{"compound": "(100) double perovskite TaLa2LiO6 surface", "method": "r²SCAN", "surface energy [J m⁻²]": 0.97}
{"compound": "IrZrLa", "space_group": "P4/nmm, no. 129", "method": "r²SCAN", "total magnetic moment per atom [μB per atom]": 0.00}
{"compound": "Mn2In2O7", "space_group": "Fd-3m", "method": "r²SCAN+U", "volume per atom [Å3/atom]": 10.5}
{"compound": "Sn4TeS3", "space_group": "P-1", "method": "r²SCAN+rVV10", "bulk modulus [GPa]": 29}
{"compound": "Ti2Fe4O9", "space_group": "P1, no. 1", "method": "r²SCAN+U", "maximum magnetic moment on an individual atom [Bohr magnetons]": 3.89, "volume magnetization μ_0M [T]": 0.00, "energy gain of the FM state over the most stable alternative spin configuration [meV per magnetic atom]": -125}
{"compound": "(113) Ga16Pd3Y4 surface", "space_group": "P4/mmm, no. 123", "method": "GGA-PBEsol", "surface energy [J m⁻²]": 1.15}
{"compound": "(01-13) Cu2PtSc3 surface", "space_group": "P-3m1, no. 164", "method": "r²SCAN", "surface energy [J m⁻²]": 1.45}
{"compound": "CdTi2N", "space_group": "P63/mmc, no. 194", "system": "spin-orbit: if heavy", "method": "r²SCAN", "ρ_el-ph (T = 300 K, lowest-resistivity direction) [micro-ohm cm]": 19.82, "ratio of the largest to the smallest principal resistivity": 1.47, "electrical resistivity due to phonon scattering at 77 K in the Ziman approximation, using r2SCAN with any correction for spin-orbit interaction [micro-ohm cm]": 2.22, "d ln ρ_e-ph/dT at T = 300 K (r2SCAN, SOC-corrected where applicable) [% per K]": 0.417, "Drude relaxation time at 300 K (r2SCAN, with any spin-orbit correction) [fs]": 15.2, "ħω_p (r2SCAN, incl. any SOC correction) [eV]": 3.81}